First-principles data

crystal, space group, theory, energy difference ΔE with respect to the fluorite structure [meV per atom]
anatase HfO2, I41/amd, DFT (PBEsol), -30.24